DFT results

compound	space group	theory	remark	formation energy [eV per atom]
KSbSeTe	R3m, no. 160	DFT (PBEsol)	-	-0.60
MoMnCa<sub>2</sub>O<sub>6</sub>	I4/m, no. 87	MS0	doubtful: it includes the strain energy of another functional's geometry	-2.58
Fe<sub>2</sub>Te<sub>3</sub>O<sub>12</sub>	P2<sub>1</sub>/c, no. 14	DFT (PBEsol)	not the ground state	-0.82
ScAsS<sub>2</sub>	C2/c, no. 15	DFT (PBEsol)	-	-1.02
NiCeSi	P6<sub>3</sub>/mmc, no. 194	SevenNet-0 (machine-learned potential)	-	-0.76
C<sub>2</sub>N<sub>2</sub>Se	Cmce, no. 64	rVV10	-	0.60
Ga<sub>3</sub>Ag<sub>2</sub>Sr	P6/mmm, no. 191	DFT (PBEsol)	-	-0.32
Co<sub>2</sub>Ta<sub>2</sub>GeSi	Pmc2<sub>1</sub>, no. 26	r2SCAN+rVV10	-	-0.55